Computed values

At the r2SCAN meta-GGA level, the (11-22) surface of strontium rhodium copper arsenide (Sr6RhCu5As6) (space group P-62m) (remark: on the RhCu2As3 side of (11−22), next to Rh and Sr) shows a r2SCAN energy of CH4 fragments coadsorbed on neighboring sites of -0.55 eV.
At the r2SCAN meta-GGA level, lithium magnesium aluminum sulfide (LiMg2AlS4) (space group Pmn21) shows a D_calc of 2.05 g/cm^3, an E_compound − E_competing phases of 11 meV/atom and a cohesive energy per atom of 4.12 eV atom⁻¹.
At the r²SCAN+rVV10 level, NaSr2Hf4Zn12 (space group R3m) shows a formation energy from the elements of -0.24 eV atom⁻¹.
According to r2SCAN meta-GGA, Sr15Mg16Si16 (space group I4mm) has a cell volume per atom of 26.2 Å³ per atom.
According to HSE06 hybrid DFT, LiTlMg2Zn4S8 (space group Pmn21) has a theoretical electronic band gap Eg with SOC included of 2.65 eV.
At the r2SCAN meta-GGA level, Cu2FeSiS4 (space group Pmn21) shows a formation energy from the elements of -0.58 eV atom⁻¹.
At the r²SCANh level, Sr32Ge7RuN32 (space group C2) shows a cell volume per atom of 18.1 Å³ per atom.
According to r²SCAN+rVV10, antiperovskite La3InO(111) (space group Pm-3m) has a vacuum work function of 3.26 eV.